DFT results

[r2SCAN+rVV10] p(2×1)-O/Mo(110) (0.5 ML, threefold hollow), surface Mo atom (bonded to 2 O and 10 Mo, and to C of the adsorbate; 1.1 Å below the adsorbate-free surface's top heavy atom) beside intact adsorbed HfCp2Me2, areal coverage of 0.89 per square nanometer (remark: at best metastable, as a reacted form is lower): d_min(Mo–O) = 2.05 Å, longest Mo–O bond = 2.09 Å, length of the shortest molybdenum–molybdenum bond = 2.58 Å, d_max(Mo–Mo) = 3.18 Å, substrate–adsorbate bond distance d(Mo–C) = 2.57 Å